Simulation summary

HSE06 gives a defect pair of a F-for-O substitution and a Hf-for-Ga substitution in β-gallium oxide (remark: shallow levels aren't counted) an only thermodynamically stable charge state of 2 e.